First-principles data

We ran r2SCAN meta-GGA on CoOsP2Rb [I-4m2] and found that its mean interband ε2 from 800 to 2500 nm is 6.0. When Al2NiTa6 [P-62m] is calculated with r2SCAN meta-GGA, the mean interband ε2 from 800 to 2500 nm is 33. When GeRuY [I4/mmm] is calculated with r2SCAN meta-GGA, the mean interband ε2 from 800 to 2500 nm is 21. We ran r2SCAN meta-GGA on Ir5Pd [Cmmm] and found that its mean interband ε2 from 800 to 2500 nm is 101. We ran r2SCAN meta-GGA on La2MgRuSr [P4/mmm] and found that its mean interband ε2 from 800 to 2500 nm is 37. We ran r2SCAN meta-GGA on CHfInZr [R3m] and found that its mean interband ε2 from 800 to 2500 nm is 24. When YbAgSi [P-62m] is calculated with r2SCAN meta-GGA, the mean interband ε2 from 800 to 2500 nm is 20. When MgCu5In2 [P4/mmm] is calculated with r2SCAN meta-GGA, the mean interband ε2 from 800 to 2500 nm is 7.8. When GeHf2Ir [P21/m] is calculated with r2SCAN meta-GGA, the mean interband ε2 from 800 to 2500 nm is 26. When BaNaPb4Pt2 [Amm2] is calculated with r2SCAN meta-GGA, the mean interband ε2 from 800 to 2500 nm is 31. We ran r2SCAN meta-GGA on IrPt2 [I4/mmm] and found that its mean interband ε2 from 800 to 2500 nm is 69. When C2Ti4Zn [Cmcm] is calculated with r2SCAN meta-GGA, the mean interband ε2 from 800 to 2500 nm is 28. When Ag4Au5Pd [P4/mmm] is calculated with r2SCAN meta-GGA, the mean interband ε2 from 800 to 2500 nm is 18. We ran r2SCAN meta-GGA on CaRh5Ti4 [P4/mmm] and found that its mean interband ε2 from 800 to 2500 nm is 40. When CoIrTe4 [P2/m] is calculated with r2SCAN+rVV10, the mean interband ε2 from 800 to 2500 nm is 23. When Rh2PtCu [R3m] is calculated with r2SCAN meta-GGA, the mean interband ε2 from 800 to 2500 nm is 85. We ran r2SCAN meta-GGA on Zr6AuZn5 [Immm] and found that its mean interband ε2 from 800 to 2500 nm is 35. When Al3OsSc3Si2 [P-62m] is calculated with r2SCAN meta-GGA, the mean interband ε2 from 800 to 2500 nm is 21. When Fe3Rh2 [P4/mmm] is calculated with r2SCAN meta-GGA, the mean interband ε2 from 800 to 2500 nm is 30. We ran r2SCAN meta-GGA on GeIr2Ti [I4/mmm] and found that its mean interband ε2 from 800 to 2500 nm is 30. When Hf2InZn2 [Cmmm] is calculated with r2SCAN meta-GGA, the mean interband ε2 from 800 to 2500 nm is 28. When Ni3PtSi2 [P4mm] is calculated with r2SCAN meta-GGA, the mean interband ε2 from 800 to 2500 nm is 33. When BaCaIn4La2 [R-3m] is calculated with r2SCAN meta-GGA, the mean interband ε2 from 800 to 2500 nm is 28. We ran r2SCAN meta-GGA on NbRh2Ir [P4/mmm] and found that its mean interband ε2 from 800 to 2500 nm is 34.